monoclinic AgNaF3 [P21/c] was studied in HSE06, where its computed min. direct gap equals 2.71 eV.